Calculated properties

## Mo2Ta5 in C2/m
EAM (force field) results
B0: 207 GPa

## Co3Si2Ge2 in Cm
SG4 results
atomic volume: 12.9 Å3/atom

## Co2Sc2Si in C2/c
r2SCAN results
ΔHf: -0.53 eV/atom

## (010)-oriented BiLuO6Sr2 surface in P21/c, 5.9 Å film
optB88-vdW results
IP: 4.76 eV

## (010)-oriented RhSn4 surface in Ccce, 11.5 Å film
LDA results
calculated energy band gap: 0.00 eV

## SbSn3Y2 in I41/amd
HSE12s results
density of states within about 0.4 eV of the Fermi energy: 0.316 states/eV per atom

## AuHoNi4 in F-43m
PBEsol+DMFT results
largest screened d-shell local moment in the paramagnetic phase: 0.192 Bohr magnetons
largest instantaneous d-shell magnetic moment: 1.015 Bohr magnetons

## Ag4Au2Mn2Pd3 in C2/m
PBEsol results
density of states within about 0.4 eV of the Fermi energy: 0.386 states/eV per atom
spin polarization near the Fermi level: -26.04 %
largest atomic spin magnetic moment: 4.036 Bohr magnetons
enthalpy of mixing ΔH_mix from the C2/m end members Mn2Pd3Au6 and Mn2Pd3Ag6: -20.55 meV/atom

## (001)-oriented scheelite-type F4SrZn surface, 11.6 Å film
HSE06 results
average nearest-neighbor distance ⟨dNN⟩: 2.014 Å
slab thickness between the outermost nuclei: 10.69 Å
shortest interatomic distance: 1.901 Å

## AgO2Pd in P2/m
MACE-MPA-0 (machine-learned potential) results
B0: 86 GPa

## Mo3NbS3Se5 in Cm, chlorine at the sulfur position (ClS) (next to 2 Mo and 1 Nb), 1 in 6
r²SCAN+rVV10 results
density of states within about 0.4 eV of the Fermi energy: 0.200 states/eV per atom

## Ti5Te8 in C2/m, neutral C interstitial, 26-atom cell
optB86b-vdW results
density of states within about 0.4 eV of the Fermi energy: 0.752 states/eV per atom

## (101)-oriented Au3Ca2Sr surface in P4/mmm, 10.3 Å film
rev-vdW-DF2 results
work function Φ: 3.25 eV

## Ga2LaPt, (001)-cut slab, about 9 Å thick (on the ordered crystal's own axes), with Al for the outermost Ga
HISS results
density of states within about 0.2 eV of the Fermi energy: 0.718 states/eV per atom

## (010)-oriented Al4GaIr surface in I41/amd, 10.5 Å film
HSE06 results
remark: doubtful: it includes the strain energy of another functional's geometry
E_surf: 1.41 J m-2

## BaLa2Te4 in Cmcm, bismuth at the tellurium position (BiTe) (next to 2 Ba and 2 La), 1 in 16
AM05 results
total magnetization of the cell: 1 Bohr magnetons
largest atomic spin magnetic moment: 0.600 Bohr magnetons

## Ag4Ta in I4/m
PBEsol results
B0: 150 GPa

## AlNi5SSe in Cmcm
revTPSS results
remark: doubtful: it includes the strain energy of another functional's geometry
ΔHf: -0.42 eV/atom

## AsP3 in Pm, two-dimensional structure, 2 layers
HSE12 results
remark: doubtful
conduction band minimum below the vacuum level: 3.82 eV

## Al2GeSe in I-42d, phosphorus at the selenium position (PSe), 1 in 10
r2SCAN results
lattice parameter a: 5.706 Å
c: 11.54 Å
mean dopant-site bond length (CN = 4): 2.387 Å
relative change in mean atomic volume: -0.657 %

## SrVZnF6 in P312
PET-OMat-S (machine-learned potential) results
elastic stiffness c44: 36.10 GPa
Voigt-Reuss-Hill Poisson ratio ν_VRH: 0.329
polycrystalline longitudinal sound velocity: 5.060 km/s
speed of sound (shear waves, polycrystal): 2.556 km/s
θD^el: 344.2 K

## (110)-oriented Co5Fe4 surface in I4/mmm, 11.9 Å film
PBEsol results
work function Φ: 4.98 eV

## Ge2MoSi2W in Cmmm
LAK results
density of states within about 0.4 eV of the Fermi energy: 0.121 states/eV per atom

## (110)-oriented TaW5 surface in C2/m, 9.0 Å film
HSE06 results
density of states within about 0.2 eV of the Fermi energy: 0.588 states/eV per atom